crystal, space group, case, theory, remark, result
PdCu2Sn2, P-6m2, -, MS0, -, volume 18 Å³ per atom
GePb3C3Sn, Amm2, -, SCAN, doubtful: it includes the strain energy of another functional's geometry, formation energy 1.2 eV per atom
Ga3AlPAs3, P3m1, +2% biaxial strain in the (0001) plane, DFT-PBEsol, -, lowest optical phonon at the zone centre (negative if imaginary) 48.97 cm⁻¹
YScCTe, No. 187, -, DFT (r2SCAN), doubtful, resistivity from phonons at 300 K (in the basal plane) 60.44 μΩ cm; resistivity from phonons at 300 K (along c) 301.3 μΩ cm; electron-phonon coupling constant λ 0.231; electrons' mean free path at 300 K 7.749 nm